{"formula": "CdZn2S2Se", "sg": "I-4m2", "xc": "DFT (r2SCAN)", "volume [Å³/atom]": 22.5}
{"formula": "CdZnGa4O8", "sg": "F-43m", "case": "nickel on the gallium site, substitution level 1/8", "xc": "DFT (LDA)", "calculated widest gap near the Fermi level [eV]": 0.494, "calculated gap between filled and empty levels [eV]": 0.000}
{"formula": "Sr2ZrMnO6", "sg": "P4/mmm", "xc": "hybrid DFT (HSE06)", "remark": "not the ground state", "magnetic moment [μB/atom]": 0.30}
{"formula": "B-Ta2O5", "sg": "C2/c", "case": "neutral O vacancy (site 2 of 3), 28-atom cell", "xc": "r2SCANh", "calculated widest gap near the Fermi level [eV]": 3.150, "calculated gap between filled and empty levels [eV]": 1.141, "net spin moment of the cell [μB]": 0.000, "largest spin moment on one atom [μB]": 0.001, "experimental value": "undoped Ta2O5 (phase not stated): band gap 3.9 eV"}